When melt-quenched amorphous La<sub>0.56</sub>Si<sub>0.35</sub>Ti<sub>0.09</sub>O<sub>1.72</sub> is calculated with HSE06 (remark: a learned potential made the glass), the calculated band gap E<sub>g</sub> including band-tail states is 5.085 eV.